Calculated properties

rev-vdW-DF2//r2SCAN+rVV10 gives the removal of one surface atom as ZnF2(g) on rearranged form of amorphous InGaZnO4 with OH, after adsorbing 3.4 HF per nm² (1.16 nm² cell) (remark: not checked against measurements; a rebuilt layer, which a real surface needn't reach; an upper bound; one patch of a glass that a learned potential made) an E_removal (easiest site found, any ligands from the surface) of 3.46 eV. scalar-relativistic r2SCAN gives the nitrogen–osmium neutral-atom pair in isolation (N → Os (at rest), vs. E_lab, classical scattering on the repulsive part of V(r), lowest state found) (remark: not checked against measurements) a S_n at 107 eV of 35.7 eV Å², a S_n at 322 eV of 68.3 eV Å², a S_n at 1074 eV of 119 eV Å² and a S_n at 3221 eV of 172 eV Å². r2SCAN gives an In atom (bonded to 5 O; 2.29 Å from the defect) at an O vacancy (charge +2; the missing O was bonded to 1 In and 2 Ga; nearest metals Ga at 2.1 Å, In at 2.3 Å, Ga at 2.8 Å, In at 3.4 Å and Ga at 3.4 Å) in amorphous In-Ga mixed oxide with a molar In-to-Ga ratio of 3:1 (remark: such values missed their lab check, which had only other elements; a learned potential made the glass; includes a lasting rearrangement of the glass) a ¹¹⁵In quadrupolar coupling constant C_Q of 186 MHz and a η (EFG) of 0.45. r2SCAN+rVV10 predicts that 1,2,4-triazole adsorbed on W(110), with half a layer of O in threefold hollows (2×1) (intact molecule, surface coverage 0.88 nm^-2) (remark: at best metastable, as a reacted form is lower in r2SCAN+rVV10) has a net atoms-in-molecules (Bader) charge on the adsorbate of 0.08 e and a change in work function on adsorption (ΔΦ) of -0.58 eV. r2SCAN+rVV10 predicts that neodymium-doped HfO2 in the polar Pca2_1 phase, Nd on 18.8% of cation sites with compensating V_O on 4.69% of O sites (no applied stress, one SQS realization with cell contents Hf26Nd6O61) (remark: the polar phase is strongly distorted) has a mean Z* of Nd of 4.13 e, a mean Z* of Hf of 5.12 e and a mean Z* of O of -2.59 e. r2SCAN+rVV10 predicts that gallium-doped ZrO2 in the polar Pca2_1 phase, Ga on 6.25% of cation sites with compensating V_O on 1.56% of O sites (film orientation (001), biaxial strain +2%, alloy model: one Zr30Ga2O63 SQS, domain state: single, tensor axes: 1 = long axis, 3 = P direction from the fluorite reference) (remark: not checked against measurements) has a piezoelectric strain coefficient d33,f of a clamped thin film, normal to the film plane of -5.24 pm/V. TASK on r2SCAN+rVV10 geometries predicts that a RhAl/HfO2/RhAl capacitor (polar Pca2_1 (001) film, (110) electrodes, short-circuited) (single-domain slab with 8 cation planes, RhAl in the CsCl structure strained to fit it, atomically abrupt interfaces, polarization measured from the cubic fluorite structure) (remark: the same calculation in HSE06 missed its lab check) has an electron barrier height for polarization directed away from the interface of 2.52 eV, an electron barrier Φ_e at the interface with positive bound polarization charge of 2.95 eV, a hole barrier Φ_h at the interface with negative bound polarization charge of 3.36 eV and a p-type Schottky barrier with polarisation pointing towards the interface of 2.92 eV. rev-vdW-DF2 gives the band of the skeletal bend at Si bonded to two C, N and O (the lower in wavenumber of 2 such; 2 modes per cell) at the reacting site after the step O-H* + SiMe2(NMe2)2 → O-SiMe2(NMe2)* + HNMe2 on hydroxylated monoclinic HfO2(-111), with 2.3 terminal OH and 2.3 bridging OH per nm² (1.3 nm² cell) (remark: not checked against measurements; the product may have lower forms; less sure, as it couples to atoms that were held) an IR intensity per cell with the field normal to the surface of 1.5 km/mol. r2SCAN+rVV10//rev-vdW-DF2 gives cyclo[CH2CH2CH2CH2CHCH] adsorbed on Cu(111) (remark: the same calculation in rev-vdW-DF2 missed its lab check on binding energies) a Gibbs adsorption energy within the harmonic approximation at 200 °C and 10 Pa of 0.35 eV, a Gibbs adsorption energy within the harmonic approximation at 300 °C and 10 Pa of 0.59 eV and a Gibbs adsorption energy within the harmonic approximation at 400 °C and 10 Pa of 0.82 eV. r2SCAN ΔSCF on r2SCAN+rVV10 geometries predicts that a Cl atom (in Cl4Ta; bonded to Ta, and to Si of the surface) of reacted TaCl5 (split into Cl4Ta (on Si) and Cl (on Si)) on clean Si(100)-p(2×2) with buckled dimers (adsorbed at a surface density of 0.85 × 10¹⁴ per cm²) (remark: its lab check passed, but had no case like this; other products may be lower) has a Cl 2p3/2 BE (vs. E_vac of the adsorbate-free surface, one-point calibration to experiment) of 204.65 eV. HSE06 predicts that a-HfO2/a-InGa3Zn2O8 interface with a nearby oxygen vacancy (at a depth of 6.3 Å in amorphous InGa3Zn2O8 from interface 1, with 2 Ga and 1 In nearest neighbors) (remark: one site in one model; a nearby site is lower; a lower state of another sort isn't counted; a lower structure may be missing; this method missed its lab check) has a Hubbard U of the defect level, U_eff, with q = +1 as the middle charge state of -1.41 eV. PBEsol gives tetragonal P42/nmc ZrO2 with Ce substituting 12.5% of the cations (epitaxial constraint: polar phase (001), biaxial strain 0%, orientation of lowest energy for this phase, 1 SQS, Zr28Ce4O64) (remark: not checked against measurements) a calculated band gap (counting any defect levels) of 2.30 eV. rev-vdW-DF2 gives cyclo[CCHCHCHCHCH]* → cyclo[CCCHCHCHCH]* + H* on Mo(110) (remark: this method missed its lab check) a reaction barrier measured from the adsorbed reactant of 0.86 eV. r2SCAN+rVV10 gives antipolar orthorhombic (Pbca) ZrO2 with Ba on 3.12% of the cation sites and compensating vacancies on 1.56% of the O sites (clamped to the polar phase's (001) plane at -1% biaxial strain, in its own lowest orientation, one quasi-random Zr31BaO63 cell) a cell volume normalised by the number of cation sites of 33.73 Å^3 and a σ_∥ (mean in-plane stress, tensile positive) of -2.9 GPa. RPBE ΔSCF on r2SCAN+rVV10 geometries predicts that a B atom (bonded to 3 F) of gaseous boron trifluoride (BF3) (isolated molecule) has a B 1s BE (vs. E_vac, one-point calibration to experiment) of 202.77 eV and a B 1s binding energy shift relative to B bonded to 3 Cl in gas-phase BCl3 of 2.79 eV. r2SCAN+rVV10 predicts that wurtzite-type AlN with zinc substituted on 12.5% and zirconium on 12.5% of the cation sites (no applied stress, one SQS realization with cell contents Al36Zn6Zr6N48) has a cell volume normalised by the number of cation sites of 22.23 Å^3, a c-to-a ratio of 1.570 and a mean dimensionless internal parameter, u of 0.3883. r2SCAN+rVV10 predicts that a C atom (bonded to 3 C and Sr; one of 10 alike) of gaseous bis(pentamethylcyclopentadienyl)strontium (Sr(C5Me5)2) (isolated gas-phase molecule) has a minimum C–C bond length of 1.42 Å, a largest bond length d(C–C) of 1.50 Å and a bonded C–Sr distance of 2.76 Å. HSE06 gives the hydrogen interstitial (H_i) in B1 MgO (remark: the host's gap may be too narrow) an E(−1/+1) - E_VBM of 4.84 eV and an E_CBM - E(−1/+1) of 1.70 eV. PBE0-D3(BJ) on r2SCAN+rVV10 geometries gives the reaction P-O + HF → P-F + H-O of one molecule with one P-O bond in amorphous Si28B6P4O75 (BPSG, 3 B : 2 P : 14 Si) (single representative site, bond length 1.56 Å, bond angle 134° at the leaving O, nearest neighbors 4 O for the attacked P and 1 P and 1 Si for the leaving O) (remark: the same calculation in r2SCAN+rVV10 missed its lab check on reaction energies; the glass is a bond-switching model) an energy change on reaction, starting from the free gas and the gas-free glass (negative when favoured) of 0.53 eV. harmonic transition-state theory on RPBE//rev-vdW-DF2 gives SiH3SiH(ads) → SiH3(ads) + SiH(ads) on Mo3Si(110) with Si termination a log10 of the backward rate constant in site⁻¹ s⁻¹ at 300 °C and unit coverages of 7.8. RPBE//rev-vdW-DF2 predicts that the reaction C2H2* → CHC* + H* on Si-terminated TaSi2(10-12) (remark: not checked against measurements) has a reaction energy with each species adsorbed separately of 0.05 eV. r2SCAN predicts that vacancy-compensated Nd-doped ZrO2 (monoclinic, P21/c) with 6.25% Nd on cation sites and 1.56% vacancies on O sites (no applied stress, one SQS realization with cell contents Zr30Nd2O63) has a mean static dielectric constant at fixed strain of 20.6, a smallest principal static relative permittivity, strain-clamped of 17.1, an intermediate principal static dielectric constant at constant strain of 21.6 and a largest principal low-frequency dielectric constant, clamped (fixed strain) of 23.0. ωB97X-D3(BJ) gives gaseous RhCp(C2H4)⁻ (doublet, anion of: (cyclopentadienyl)(ethylene)rhodium) a Hirshfeld charge on Rh of 0.15 e, a total Hirshfeld charge of the cyclopentadienyl group of -0.63 e, a Hirshfeld charge of the ethene ligand of -0.52 e, a Hirshfeld ρ_s(Rh) of 0.82, a Hirshfeld spin population of the cyclopentadienyl (Cp) group of 0.15 and a Hirshfeld spin population on the ethylene ligand of 0.03. r2SCAN-D4//ωB97X-D3(BJ) gives the gas-phase dissociative ionization e⁻ + ZnEt(tBu) → ZnEt⁺ + tBu + 2 e⁻ (remark: not checked against measurements) a thermochemical reaction threshold ΔE(0 K) of 9.30 eV. PBE0-D3(BJ)//ωB97X-D3(BJ) gives gaseous FeBr2(CO) (name: dibromo(carbonyl)iron) (remark: not checked against measurements; the double hybrid and the other functionals disagree) an E(neutral) − E(anion) with both at the neutral equilibrium geometry of 1.78 eV. HISS + one-dimensional multiphonon theory with HSE06 coupling gives the hydrogen–fluorine complex (H_i–F_i) in alpha-quartz SiO2 (total magnetization (μB): 1 for q = +1, 0 for q = 0, metastable minimum for q = +1) (remark: from an extrapolated curve; near or past the s-wave limit, so it only shows fast capture; such values missed their lab check badly, and real capture can be far faster) a direct multiphonon-emission cross section for valence-band hole capture at 300 K, q = 0 of 3e-18 cm². RPBE on rescaled rev-vdW-DF2 geometries predicts that Ni in place of one Al atom 5.4 Å below the Al-terminated Al3Ti(110) surface (remark: the same calculation in rev-vdW-DF2 missed its lab check on pure metals) has a substitution energy relative to bulk Al and ferromagnetic bulk Ni of 0.40 eV. DD-PBE0 on HSE06 geometries gives a silicon–carbon divacancy (VSi–VC) in beta-SiC (3C polytype, charge -1, spin 1/2, about Cs symmetry, nucleus: Si with 4 C at 1.88 to 1.89 Å, 4.62 Å from the atom with the most spin) a Voronoi spin population of the atom of 0.005 electrons. LDA on r2SCAN geometries predicts that the inclusion of four hexagonally stacked layers on (111) in GaN in F-43m (both faces together) has a change in electron potential energy across the fault in the direction of the cation face of 0.325 eV. r2SCAN+rVV10//rev-vdW-DF2 predicts that conversion of surface-bound cyclo[CH(O)CHCHCHCHCH] to cyclo[CCHCH(O)CHCHCH] by O adatoms, with OH* as co-product, on Ru(0001) (remark: the same calculation in rev-vdW-DF2 missed its lab check) has an E_TS − E_IS, with the reactants adsorbed separately as the initial state of 1.88 eV. r2SCAN predicts that an O atom (bonded to 1 Ga and 2 Zn; 2.64 Å from the defect) at an O vacancy holding one H (charge -1; as H on metal; the missing O was bonded to 2 In and 2 Zn; nearest metals In at 1.7 Å, Zn at 1.9 Å, Zn at 2.0 Å, Zn at 2.6 Å and Zn at 3.3 Å) in amorphous In-Ga-Zn-O (In:Ga:Zn = 1:1:2) (remark: not checked against measurements; a learned potential made the glass; it may ionize in a larger cell; metals trap two of the electrons, and in HSE06 such forms are almost never as stable as charge +1; includes a lasting rearrangement of the glass; without the cell's charged background, about 0.2 eV higher per unit of positive charge; with the core hole its sign may differ) has an O 1s binding energy shift in the initial-state approximation, relative to the O mean in the pristine film of -0.32 eV and an initial-state O 1s core-level binding energy shift relative to the same atom in the defect-free structure of -0.29 eV. B3LYP-D4/C-PCM predicts that the transition state in the aqueous cleavage of the Zn-O bond of Zn(OH)(H2O)2-OGa(OH)2(H2O) (a cluster model of an oxide of In, Ga, Zn or Sn, such as IGZO or ITO) by OH⁻ (3 further explicit waters, etchant at 1 mol/L, hydrolysis; at this point: Zn-O breaks) has an interatomic distance r(Zn-O) for the bond to the departing group of 2.832 Å and a magnitude of the imaginary vibrational frequency of 71 1/cm.